| Formula | Symmetry | Method | Result | measured |
|---|---|---|---|---|
| CeThO4 | I41/amd | DFT-r2SCAN | density 8.60 g/cm³; energy above competing phases 8 meV/atom; cohesive energy 7.49 eV/atom | - |
| BeWO4 | I4_1/amd | DFT-r2SCAN | density 7.91 g/cm³; energy above competing phases 97 meV/atom; cohesive energy 6.29 eV/atom | - |
| Y4Cu2MnFeO10 | Pm | r²SCAN+U | density 5.05 g/cm³; energy above competing phases 21 meV/atom | - |
| NiFeInO4 | R3m | r²SCAN+U | largest atomic moment 3.76 μB; magnetisation 0.00 T; lead of parallel spins over the best other order -133.1 meV per magnetic atom | NiFeInO4 (Fd-3m): saturation moment per atom 0.357 μB (slowly cooled from 1400 C) |